Task: estimate the LAK on r2SCAN geometries result for an In atom (bonded to 6 O; 3.62 Å from the defect) at interstitial H (charge +1; as a hydroxyl; nearest metals In at 2.7 Å, In at 2.7 Å, In at 2.7 Å, In at 3.2 Å and In at 3.2 Å) in a-In–Ga–Zn–O with cation ratio In:Ga:Zn = 10:1:1 (remark: such values missed their lab check, which had only other elements; a learned potential made the glass; the structure isn't a minimum in HSE06).
Answer: quadrupole coupling C_Q of ¹¹⁵In -164 MHz

Q: What does HSE give for the (F_O + Ti_Mg) complex in MgO (charge +1, spin 1, about C4v symmetry, nucleus: Ti with 5 O at 2.13 to 2.16 Å and 1 F at 2.24 Å, part of the defect and with the most spin) (remark: not checked against measurements)?
A: The quadrupole coupling eQVzz/h of ⁴⁷Ti is -13.9 MHz and the field-gradient asymmetry η is 0.00.

Task: estimate the PBEsol on HSE06 geometries result for Ca on Ga's site next to Cl on O's site in β-Ga2O3 [C2/m] (charge +1, spin 1/2, on the O site with 3 Ga at a mean 1.91 Å and the Ga site with 6 O at a mean 2.00 Å, about C1 symmetry, nucleus: O with 3 Ga at 1.83 to 1.95 Å, 2.97 Å from the atom with the most spin).
Answer: isotropic ¹⁷O hyperfine coupling a -5.04 MHz, axial ¹⁷O hyperfine coupling b (A∥ = a + 2b) -10.6 MHz, quadrupole coupling eQVzz/h of ¹⁷O 3.87 MHz and net spin on the atom (in its Voronoi cell) 0.067 electrons

Task: estimate the r2SCAN+rVV10 + harmonic transition-state theory on rescaled rev-vdW-DF2 geometries and vibrations result for N in-diffusion at the Si-terminated (021) surface of C49-TiSi2 (axes a < c < b, 1.2 N atoms/nm², from its most stable site up to 2.37 Å deep to that 2.37 to 4.73 Å deep) (remark: not checked against measurements; the real surface would probably be partly covered by its own adatoms).
Answer: log10 of the rate constant in s⁻¹ (200 °C) -4.8, log10 of the rate constant in s⁻¹ (300 °C) -1.7 and log10 of the rate constant in s⁻¹ (400 °C) 0.5

Q: What does rev-vdW-DF2 on r2SCAN+rVV10 geometries give for one Cd atom on free-standing pristine monolayer 1T-HfS2 (remark: the same calculation in r2SCAN+rVV10 missed its lab check)?
A: The binding energy (at its deepest site, against the free atom, positive if bound) is 0.17 eV.

Q: What does ωB97X-D3(BJ) give for the gas-phase protonolysis TS for WO(CH3O)Cl3 + CH3OH → WO(CH3O)2Cl2 + HCl (singlet path)?
A: The magnitude of the imaginary frequency is 725 cm-1 and the total Hirshfeld charge on the first reactant's atoms is -0.09 e.

Task: estimate the r²SCAN result for a Zn atom (bonded to 4 O; 2.78 Å from the defect) at interstitial H (charge -1; as H on metal; nearest metals Zn at 1.7 Å, Zn at 1.8 Å, Zn at 2.8 Å, Zn at 3.0 Å and In at 3.0 Å) in a-In–Ga–Zn–O with cation ratio In:Ga:Zn = 1:1:2 (remark: not checked against measurements; a learned potential made the glass; usually not the lowest form at this charge; without the cell's charged background, about 0.2 eV higher per unit of positive charge; with the core hole its sign may differ).
Answer: initial-state Zn 1s binding-energy shift (relative to its element's mean in the defect-free film) -0.19 eV and initial-state Zn 1s binding-energy shift (relative to the same atom without the defect) -0.18 eV

Task: estimate the HSE result for As on Ga's site near the interface of Al2O3 on In0.5Ga0.5As(110) (0.9 Å into the In0.5Ga0.5As from interface 2, the lower (110) face of In0.5Ga0.5As against Al2O3, at a site bonded to 3 As + 1 O, Fermi level at the VBM of In0.5Ga0.5As, against grey As and α-Ga) (remark: one site in one model; includes a wider rearrangement of the stack; not converged with the cell's size; a hybrid's energy for a metal is a doubtful reference; not checked against measurements).
Answer: formation energy (charge -1) 1.79 eV